Calculated properties

At the HSE06 hybrid DFT level, La on Hf's site next to Y on Hf's site in monoclinic HfO2 (P21/c) (charge -1, spin 1/2, about C1 symmetry, nucleus: O with 1 O at 2.13 Å, 3 Hf at 2.20 to 2.21 Å and 1 Y at 2.46 Å, 2.13 Å from the atom with the most spin) (remark: this charge is never the stable one) shows a ¹⁷O isotropic hyperfine coupling constant of -69.1 MHz, an electron–nuclear dipolar coupling constant T for ¹⁷O (A∥ = A_iso + 2T) of -63.2 MHz, a C_Q(¹⁷O) of -5.93 MHz, an EFG asymmetry parameter η of 0.22, a net spin within the atom's Voronoi cell of 0.385 electrons and an integrated s spin density inside the atomic PAW sphere of 0.011 electrons.